Calculated properties

C on Al's site next to Mg on Al's site in alpha-Al2O3 (R-3c) (charge +1, spin 1/2, about C1 symmetry, nucleus: O with 4 Al at 1.87 to 2.02 Å, 2.49 Å from the atom with the most spin) was studied in PBEsol on HSE06 geometries, where its isotropic part of the ¹⁷O hyperfine tensor equals -12.5 MHz, its ¹⁷O dipolar hyperfine coupling T (A∥ = a<sub>iso</sub> + 2T) equals -24.2 MHz, its ¹⁷O C<sub>Q</sub> equals 0.82 MHz and its N↑ − N↓ in the atom's Voronoi cell equals 0.148 electrons. Within DFT-HSE06, Ga on Ge's site next to a vacancy of O in rutile GeO2 (P42/mnm) (charge 0, spin 1/2, about Cs symmetry, nucleus: O with 3 Ge at 1.85 to 1.94 Å, 3.32 Å from the atom with the most spin, mean of 2 alike) (remark: this charge is never the stable one) is found to have an isotropic part of the ¹⁷O hyperfine tensor of -17.6 MHz, a ¹⁷O dipolar hyperfine coupling T (A∥ = a<sub>iso</sub> + 2T) of -3.02 MHz, a ¹⁷O C<sub>Q</sub> of 7.57 MHz, a nuclear quadrupole coupling asymmetry η of 0.21, a N↑ − N↓ in the atom's Voronoi cell of 0.025 electrons and a s contribution to the site's PAW-sphere spin magnetisation of 0.002 electrons.